Simulation summary

bromoform (CHBr₃) [No. 173] by rVV10 → V/N 23.2 Å³ per atom
FeMn₃Ni₄ [No. 139] by PBEsol → V/N 11.5 Å³ per atom
Fe5In [Cmmm] by PBEsol → V/N 12.5 Å³ per atom
Pd₅Pt₃W₄ [No. 5] by SOGGA → V/N 14.6 Å³ per atom